First-principles data

| Compound | Space group | Case | Functional | net magnetic moment μ [μB per atom] |
|---|---|---|---|---|
| CmO2 | No. 225 | -1.5% biaxial strain in (111), no Poisson relaxation | PBEsol | 2.00 |